Calculated properties

Q: What does r2SCAN with HSE06 band edges give for the O(i) defect in orthorhombic Lu2O6W (P2_12_12_1, no. 19)?
A: The transition level ε(2+/+) measured from the VBM is 1.24 eV, the transition level ε(2+/+) measured down from the CBM is 3.72 eV, the transition level ε(+/0) measured from the VBM is 1.54 eV, the transition level ε(+/0) measured down from the CBM is 3.43 eV, the transition level ε(0/2-) measured from the VBM is 2.64 eV and the transition level ε(0/2-) measured down from the CBM is 2.32 eV.

Task: estimate the r2SCAN+rVV10 result for a (11-20)-oriented surface of rhombohedral AlInSb2 (R3m, no. 160) (AlInSb2-terminated, with AlInSb2 beneath).
Answer: outward relaxation of surface In atoms relative to the slab center -0.45 Å and outward relaxation of surface Al atoms relative to the slab center -0.62 Å

Q: What does r2SCAN give for interstitial nitrogen diffusion in hexagonal tungsten(IV) sulfide (P6_3/mmc, no. 194) (bulk 2H, q = 0, unpaired electrons: 1)?
A: The migration barrier within the (0 0 1) plane is 2.63 eV and the upper bound on the 3D migration barrier is 2.77 eV.

Task: estimate the r2SCAN+rVV10 result for the V(P)^{0} defect in orthorhombic As3In4P (Pmm2, no. 25) (phosphorus-rich environment).
Answer: unrelaxed E_form 2.71 eV

Task: estimate the r2SCAN result for a (001)-oriented surface of orthorhombic Al6Co5 (Immm, no. 71) (Co-terminated, with CoAl2 beneath).
Answer: work function Φ 4.64 eV

Q: What does HSE06 give for the (11-20) surface of CdCN2 (R-3m) (ending in CdCN2 over CdCN2, from the bulk band edges)?
A: The ionisation energy is 5.53 eV.

Task: estimate the r2SCAN with HSE06 band edges result for the Tm(Ca) defect in orthorhombic BCaGaO4 (Ccc2, no. 37).
Answer: number of unpaired spins in the +1 charge state (4f electrons not counted) 0.00, number of unpaired spins in the 0 charge state (4f electrons not counted) 1 and number of unpaired spins in the -1 charge state (4f electrons not counted) 0.00

Q: What does r2SCAN give for a (10-11)-oriented surface of trigonal Cu2PdPt3 (P-3m1, no. 164) (PdCu2-terminated, with 3 Pt beneath)?
A: The work function Φ is 4.93 eV.

Q: What does r2SCAN with HSE06 band edges give for the O(i) defect in monoclinic O20Sn9Ti (C2/m, no. 12)?
A: The transition level ε(-/2-) measured from the VBM is 3.21 eV and the transition level ε(-/2-) measured down from the CBM is 0.06 eV.

Q: What does r2SCAN give for a (110)-oriented surface of orthorhombic Al4BaS7 (Pmn2_1, no. 31) (S-terminated, with Ba beneath)?
A: The outward relaxation of surface S atoms relative to the slab center is 0.18 Å.

Q: What does DD-RSH-CAM give for the Cl(O) defect in orthorhombic Ca2O4Pd (Pbam, no. 55) (4g site at (0.21, 0.05, 0))?
A: The transition level ε(+/0) measured from the VBM is 1.82 eV and the transition level ε(+/0) measured down from the CBM is 1.70 eV.

Task: estimate the r2SCAN result for xenotime yttrium(III) phosphate.
Answer: shortest P–O distance 1.54 Å and shortest Y–O distance 2.31 Å

Task: estimate the r2SCAN with HSE06 band edges result for the V(O) defect in orthorhombic O11P2W2 (Pnma, no. 62) (on the 4c site with fractional coordinates (0.33, 0.25, 0.52)) (remark: further charges may be stable).
Answer: luminescence band width at 300 K for capture of a hole by the defect with charge +1 0.71 eV

Q: What does HSE06 give for a (10-10)-oriented surface of hexagonal dipotassium hexafluoromanganate (P6_3mc, no. 186) (terminated by half a layer of K, with F beneath, from the bulk band edges)?
A: The ionisation energy is 9.01 eV.

Q: What does HSE06 give for the V(Si)–S(O) complex in α-quartz silicon(IV) oxide (P3_221, no. 154) (remark: S_O–v_Si(-4) may not be converged; shallow levels aren't counted)?
A: The min. stable charge state is -4 e.

Q: What does r2SCAN give for the random-alloy phase of AlxMo1−xP (x = 0.75) (F-43m, no. 216)?
A: The average first-neighbour Al–P interatomic distance is 2.37 Å and the average first-neighbour Mo–P interatomic distance is 2.43 Å.